Computed values

[r2SCAN on r2SCAN+rVV10 geometries] polar o-phase (Pca21) HfO2 (011) film with 8 layers of metal ions and vacuum on both sides, polar axis c, with 1 × (O replaced by NH) on each face per 37 Å² cell (remark: not checked against measurements): bulk energy of the parent phase with respect to monoclinic P21/c bulk = 61.7 meV per cation
[one-shot HSE06 on r2SCAN+rVV10 orbitals and geometries] unsupported 8-cation-layer Hf0.5Zr0.5O2 (100) slab cleaved from the tetragonal P42/nmc phase, indexed on a 3.6 × 3.6 × 5.2 Å cell, Hf and Zr in alternate planes, bare (remark: not checked against measurements): bulk energy of the parent phase with respect to monoclinic P21/c bulk = 125.5 meV per cation
[r2SCAN on r2SCAN+rVV10 geometries] polar o-phase (Pca21) ZrO2 (001) film with 6 layers of metal ions and vacuum on both sides, polar axis c, with 1 NH3 taken up on each face per 27 Å² cell, faces named by its polarization as cut (remark: not checked against measurements): bulk energy of the parent phase with respect to monoclinic P21/c bulk = 50.0 meV per cation